First-principles data

With r²SCAN+rVV10, we obtain for C12H8O10P2W2 in #2 an electron occupation of the 3p subshell per phosphorus atom of 3.1, a centre of gravity of the occupied P 3p states with respect to the top of the valence band of -4.02 eV, an electron occupation of the 2p subshell per oxygen atom of 4.4 and a centre of gravity of the occupied O 2p states with respect to the top of the valence band of -6.29 eV.
With DFT (r2SCAN), we obtain for Sn3AlIn2Y2 in #47 a mean atoms-in-molecules (AIM) charge on Y of 1.51 e, a mean atoms-in-molecules (AIM) charge on In of -0.38 e, a mean atoms-in-molecules (AIM) charge on Al of -0.23 e and a mean atoms-in-molecules (AIM) charge on Sn of -0.68 e.